MgSb2F8, neutral antimony vacancy in a sheet, calculated in a cell of 33 atoms by r²SCAN => electron affinity 7.6 eV